Calculated properties

We ran PBE on hexagonal nickel monoselenide and found that its average DOS within approximately ±0.2 eV of the Fermi level is 0.667 states/eV per atom and its mean Fermi speed is 3.974 10⁵ m/s.

When Al4PN3 in R3m is calculated with PBEsol, the lowest zone-center optical phonon frequency (negative if imaginary) is 95.32 1/cm.

We ran PBEsol on Pt2CuAl in P4/mmm (remark: without LO-TO splitting) and found that its highest phonon wavenumber at q = 0 (without LO–TO splitting) is 264 1/cm.

We ran LDA on ordered Mg0.5Zn0.5Se in P3m1 and found that its E_f is -0.9 eV/atom.